Calculated properties

Crystal	Space group	System	Functional	Remark	Result
(11-20) Ta2AlC surface	R3m	film 7.7 angstroms in thickness	r²SCAN+D3(BJ)-ATM+SOC	-	density of states within about 0.2 eV of the Fermi energy 0.501 states/eV per atom
(10-10) LuPtSn surface	P-62m	film 12.8 angstroms in thickness	r²SCAN	-	density of states within about 0.2 eV of the Fermi energy 0.490 states/eV per atom
ZrNi2Ga	-	thin film exposing the (110) face, ~8 Å thick, outermost Ga replaced by In	MVS	-	density of states within about 0.2 eV of the Fermi energy 0.621 states/eV per atom
(110) Y4PtIn3 surface	P4/mmm	film 5.0 angstroms in thickness	GGA-PBEsol	-	density of states within about 0.2 eV of the Fermi energy 1.034 states/eV per atom
(100) Y2RhAl4Ge2 surface	I4/mmm	film 8.3 angstroms in thickness	r²SCAN	-	density of states within about 0.2 eV of the Fermi energy 0.467 states/eV per atom
Sr2NiCu	R3m	(11-20) surface, 6.2 Å film	WC	-	density of states within about 0.2 eV of the Fermi energy 0.813 states/eV per atom
Y3PdZn2	P4/mmm	-	HSE	-	density of states within about 0.2 eV of the Fermi energy 0.537 states/eV per atom
Nb6WRh	I4/mmm	-	GGA-PBEsol	-	density of states within about 0.2 eV of the Fermi energy 0.739 states/eV per atom; modulus of rigidity (Hill average) 77.91 GPa; Hill Young's modulus EH 208.4 GPa; C11 312.0 GPa; C12 181.9 GPa; C13 151.8 GPa
(100) Zr2FeSi2 surface	P4/mbm	film 12.3 angstroms in thickness	r²SCAN	-	density of states within about 0.2 eV of the Fermi energy 0.597 states/eV per atom
(100) Hf2WIrO8 surface	Cmm2	film 10.2 angstroms in thickness	r²SCAN-L	-	density of states within about 0.2 eV of the Fermi energy 0.407 states/eV per atom
(100) HfNb2N surface	P4/nmm	film 9.7 angstroms in thickness	GGA-PBEsol	-	density of states within about 0.2 eV of the Fermi energy 0.866 states/eV per atom
(11-20) TiCoSi4 surface	R-3m	film 5.4 angstroms in thickness	optB86b-vdW	-	density of states within about 0.2 eV of the Fermi energy 0.618 states/eV per atom
(100) Y2ZrP3 surface	I4/mmm	film 3.9 angstroms in thickness	vdW-DF3-opt1	-	density of states within about 0.2 eV of the Fermi energy 0.332 states/eV per atom
TiRuPtAl	P4mm	(110) surface, 4.4 Å film	r²SCAN	-	density of states within about 0.2 eV of the Fermi energy 0.624 states/eV per atom
BaAgSi	Immm	-	HISS	-	density of states within about 0.2 eV of the Fermi energy 0.474 states/eV per atom
Pd7Cu5	-	(100) film, about 7 Å thick ({10-10} on the underlying hexagonal axes), with Zn for the outermost Cu	HSE	-	density of states within about 0.2 eV of the Fermi energy 0.353 states/eV per atom
(001) IrAg2Zn8 surface	Immm	film 17.0 angstroms in thickness	HSE	-	density of states within about 0.2 eV of the Fermi energy 0.265 states/eV per atom
Ti2TaMo2	R-3m	-	GGA-PBEsol	-	density of states within about 0.2 eV of the Fermi energy 1.160 states/eV per atom
ordered W0.5Mo0.5	P4/nmm	-	HSE	-	density of states within about 0.2 eV of the Fermi energy 0.399 states/eV per atom
Cr2PdTe6	P-31m	-	MS-B86bl	-	density of states within about 0.2 eV of the Fermi energy 0.379 states/eV per atom; degree of spin polarisation around EF 15.96 %; maximum site-projected spin moment 2.974 μ_B
Y4ZnGa3	Imm2	-	r²SCAN+SOC	-	density of states within about 0.2 eV of the Fermi energy 0.754 states/eV per atom
HfIrGe	Pnma	(100) surface, 12.9 Å film	r²SCAN	-	density of states within about 0.2 eV of the Fermi energy 0.345 states/eV per atom
(010) ScZr5N6 surface	C2/m	film 14.5 angstroms in thickness	HSE	doubtful	density of states within about 0.2 eV of the Fermi energy 0.275 states/eV per atom
WPt5	R32	-	LDA	-	density of states within about 0.2 eV of the Fermi energy 0.884 states/eV per atom
(110) MoReS2Te2 surface	Imm2	film 15.0 angstroms in thickness	LDA	-	density of states within about 0.2 eV of the Fermi energy 0.343 states/eV per atom
PtCu6	I4/mmm	-	GGA-PBEsol	-	density of states within about 0.2 eV of the Fermi energy 0.353 states/eV per atom
(100) Au3Ag4In2 surface	C2/m	film 8.8 angstroms in thickness	r²SCAN	doubtful	density of states within about 0.2 eV of the Fermi energy 0.339 states/eV per atom
Fe5AlSi4	P4/mmm	-	HSE12	-	density of states within about 0.2 eV of the Fermi energy 0.114 states/eV per atom
(10-10) CaMgIn surface	P-62m	film 13.8 angstroms in thickness	GGA-PBEsol	doubtful	density of states within about 0.2 eV of the Fermi energy 0.611 states/eV per atom
Mo3Co2NiSi3	P3m1	(11-20) surface, 3.8 Å film	r²SCAN	-	density of states within about 0.2 eV of the Fermi energy 0.743 states/eV per atom; degree of spin polarisation around EF 0.72 %; maximum site-projected spin moment 1.611 μ_B
(001) Ti3SiC surface	Pnma	film 5.9 angstroms in thickness	r²SCAN	-	density of states within about 0.2 eV of the Fermi energy 0.961 states/eV per atom
(001) Ti3W surface	Cmcm	film 6.6 angstroms in thickness	vdW-DF-cx	-	density of states within about 0.2 eV of the Fermi energy 1.599 states/eV per atom